Computed values

r²SCAN ΔSCF on r²SCAN+rVV10 geometries gives a C atom (in a molecule with no bond to the surface; bonded to O and Mo; one of 6 alike) of intact adsorbed Mo(CO)6 on amorphous SiO₂ surface at a coverage of 4.1 OH per nm² (coverage 0.69 per nm²) (remark: not checked against measurements; one small patch, and a learned potential made the glass; the surface is metastable, as it has a lower form) a core-level C 1s binding-energy shift (relative to C bonded to O and Mo in gaseous hexacarbonylmolybdenum) of -0.60 eV, an initial-state part of the C 1s shift (relative to C bonded to O and Mo in gaseous hexacarbonylmolybdenum) of 0.04 eV and a final-state (screening) part of the C 1s shift (relative to C bonded to O and Mo in gaseous hexacarbonylmolybdenum) of -0.64 eV.